First-principles data

r²SCAN+rVV10 gives the (001) facet of RuIr intermetallic in Pmma (9.4-Å-thick slab) (remark: doubtful: it includes the strain energy of another functional's geometry) a surface energy σ of 3.40 J/m².
rSCAN gives ZrSn2S2Se4 in Cm (remark: doubtful: it includes the strain energy of another functional's geometry) an enthalpy of formation of -0.81 eV atom⁻¹.
PBEsol gives a Zn-on-Cu substitution in stannite copper iron tin sulfide (1 of 8 replaced) (remark: not the ground state) a substitution energy E_sub of -0.41 eV.
HSE06 gives neutral Li at an interstitial site in SnGe6Si9 in Pm (32-atom supercell) a theoretical widest gap in the density of states around E_F of 0.442 eV and a theoretical electronic gap between occupied and empty levels of 0.000 eV.